Calculated properties

With r2SCAN, we obtain for IrPdSi2 (space group Pmm2, orthorhombic) a density of states N(E) averaged over approximately EF ± 0.4 eV of 0.279 states/eV per atom. Calculations on B_Al in γ-TiAl (space group P4/mmm, tetragonal) (25% B) with revPBE yield a density of states N(E) averaged over approximately EF ± 0.4 eV of 0.812 states/eV per atom. Calculations on FeGe2TaO6 (space group Fm-3m, cubic) with RPBE (remark: doubtful) yield a density of states N(E) averaged over approximately EF ± 0.4 eV of 0.296 states/eV per atom and a spin polarisation near the Fermi level of -95.11 %. Calculations on Ga_Pb in PdPb2 (space group I4/mcm, tetragonal) (1 in 16) with r2SCAN yield a density of states N(E) averaged over approximately EF ± 0.4 eV of 0.457 states/eV per atom. With rev-vdW-DF2, we obtain for Ta_Ti (site 2 of 2) in Ti3VSi8 (space group C222, orthorhombic) (1 in 6) a density of states N(E) averaged over approximately EF ± 0.4 eV of 0.313 states/eV per atom. Calculations on V_W⁰ (site 2 of 2) in WN (space group P63/mmc, hexagonal) (32-atom cell) with BLYP yield a density of states N(E) averaged over approximately EF ± 0.4 eV of 0.323 states/eV per atom. Calculations on V_Th⁰ in ThAu2Al2 (space group P4/nmm, tetragonal) (30-atom cell) with r2SCAN yield a density of states N(E) averaged over approximately EF ± 0.4 eV of 0.447 states/eV per atom. With PBE, we obtain for V_Ti⁰ in TiTaNbC3 (space group P3m1, trigonal) (24-atom cell) a density of states N(E) averaged over approximately EF ± 0.4 eV of 0.275 states/eV per atom.